rSCAN gives neutral Sc$_{\mathrm{La}}$ in La-Sc-Al compound LaScAl$_{4}$ in C2/m, monoclinic (36-atom cell, chemical potentials of the pure elements) (remark: doubtful: it includes the strain energy of another functional's geometry) a formation energy of 0.02 eV.

HSE06 predicts that a (110) slab of Ca$_{2}$Ru$_{3}$O$_{8}$ (calcium ruthenium oxide) in C2/m, monoclinic (5.0 Å thick layer) has a net magnetization of 0.15 μ_B/atom.

r²SCAN+D3(BJ)-ATM predicts that LaPdGe$_{2}$Si in I4mm, tetragonal has a DOS within ~0.2 eV of E$_{F}$ of 0.243 states/eV per atom.

SevenNet-0 (machine-learned potential) gives Tl6Cd2BiSb in Pm (remark: doubtful: it relaxed to a cell whose proportions differ from the given one's by over 8%) a cell volume per atom of 30.4 A^3/atom.